{"compound": "PdSrF₅", "space_group": "No. 71", "system": "on the lattice of CaPdF5", "method": "r²SCAN", "density of states N(E) averaged over approximately EF ± 0.2 eV [states/eV per atom]": 0.080}
{"compound": "ordered Ta₁.₅Nb₀.₅O₅", "space_group": "No. 8", "method": "TM", "remark": "doubtful", "electron effective mass [m0]": 0.45}
{"compound": "Ag₂MgSiTeSe₃", "space_group": "No. 8", "method": "OFR2", "remark": "doubtful", "directional harmonic mean hole mass ⟨1/mh*⟩⁻¹ [m0]": 0.348}
{"compound": "Ge3Cl2Br4", "space_group": "P-3m1", "system": "+3.6% biaxial strain in the (0001) plane, other dimensions held", "method": "B3PW91", "theoretical lowest direct band-gap energy E_dir [eV]": 3.652}
{"compound": "PtInSi", "space_group": "No. 62", "method": "LDA", "theoretical band-gap energy [eV]": 0.0}
{"compound": "Pd₅MnMg₄", "space_group": "No. 123", "method": "LDA", "remark": "not the ground state; doubtful: it includes the strain energy of another functional's geometry", "formation energy [eV per atom]": -0.5}
{"compound": "Pb₂CuBa", "space_group": "No. 63", "method": "PBEsol", "bulk modulus B0 [GPa]": 45}
{"compound": "PbFBr", "space_group": "No. 63", "method": "HSE06+BSE", "lowest direct exciton binding energy [eV]": 0.592, "excitation energy of the lowest-lying bright excitonic state [eV]": 3.221, "RI at 589 nm (incl. excitons)": 2.535}